First-principles data

Calculations on the reaction O-H* + Hf(NO3)4 → O-Hf(NO3)3* + HNO3 at a full inhibitor layer of acetic acid (bound by AcOH + OH* → C2H3O2* + H2O; 6.7 per nm²), less one molecule per cell, on amorphous HfO2 with 6.7 OH per nm² (1.19 nm² cell) with optB88-vdW//r2SCAN+rVV10 (remark: not checked against measurements; a surface atom is drawn up, over an unknown barrier; from a constrained structure, not a true saddle; one patch of a glass that a learned potential made) yield a transition-state energy (relative to the separated reactants) of -0.58 eV, an activation barrier (from the adsorbed state) of 1.05 eV and a shift of the transition-state energy by the inhibitor (inhibited less uninhibited surface, each at its best site) of 0.94 eV.